DFT results

Crystal  Case  Method  Remark  Result
Si(100)-(2×1):Cl with one Cl on each dimer atom  etch step Cl(g) → Cl (on the site's own Si), with the surface's Ge-Si (the named bond) parted (the first reaction of Cl• near the Si-Ge back bond of (*Ge)(*Si)SiCl2; once the site has reacted with 1 Cl2; Ge in place of one of the site's Si neighbours), cell area 1.18 nm²  RPBE//r²SCAN+rVV10  r2SCAN+rVV10 missed its lab check on barriers; another bond may react more easily; includes the strain of a crowded layer; semilocal DFT tends to lower or remove radicals' barriers; the path was followed in a higher electronic state; the saddle may be that of another motion  activation barrier relative to the adsorbed state 0.31 eV; energy barrier for the back reaction 1.95 eV
α-cristobalite SiO2 cut along the (101) plane and hydroxylated to 4.9 Q³ Si–OH groups per nm²  etch step (*O)2HfF2 + HF(g) + H2O(g) → (*O)HfF3 + *OH + H2O(g) (HF breaking the Hf-O back bond, with H2O as the proton's relay; once the site has reacted with 1 HF; Hf in place of the reacting Si atom; the site also has a dative bond to *OH), in-plane cell area of 1.63 nm²  r²SCAN+rVV10  this method missed its lab check on barriers; a lower path may exist; the saddle may be that of another motion  activation barrier (from an intermediate) 0.56 eV; barrier height relative to the separated reactants -1.19 eV; reverse barrier from an intermediate 0.21 eV; overall reaction barrier, taken as the greatest climb from any state to a later one on the energy profile including desorption 1.10 eV